Calculated properties

MgBe2B2C (No. 139) by r2SCAN → density 2.26 g/cm³, energy above competing phases 329 meV/atom, cohesive energy 4.79 eV/atom, states at Fermi level 0.21 per eV per atom
NaLaS2 (No. 166) by r2SCAN → density 3.67 g/cm³, energy above competing phases -59 meV/atom, cohesive energy 4.86 eV/atom
LiPd (No. 227) by r2SCAN → density 6.66 g/cm³, cohesive energy 3.20 eV/atom, states at Fermi level 0.447 per eV per atom
Rb2NbO2(AsO4) (No. 11) by r2SCAN → density 4.20 g/cm³, cohesive energy 4.98 eV/atom
LiCa2C3H (No. 127) by r2SCAN → density 2.38 g/cm³, energy above competing phases -44 meV/atom, cohesive energy 4.80 eV/atom
LiTbW2O8 (No. 3) by r2SCAN → density 7.38 g/cm³, energy above competing phases 18 meV/atom
Ga2S3 (No. 36) by r2SCAN+rVV10 → density 3.69 g/cm³, energy above competing phases 41 meV/atom, cohesive energy 3.83 eV/atom; vs measured: Ga2S3 (Cc): cohesive energy 3.92 eV per atom (heats of formation); Ga2S3 (α): density 3.65 g/cm³
Li2Pt3Be (No. 164) by r2SCAN → density 12.68 g/cm³, energy above competing phases 125 meV/atom, cohesive energy 4.58 eV/atom, states at Fermi level 0.36 per eV per atom